First-principles data

Formula, Space group, System, Method, Linear thermal expansivity at 300 K by molecular dynamics using an interatomic potential corrected by density functional theory [×10⁻⁶ K⁻¹]
rhombohedral CoAlO3, R3c, temperature: 800, "PET-MAD corrected by r2SCAN+U, by classical dynamics at 300 K", 8.3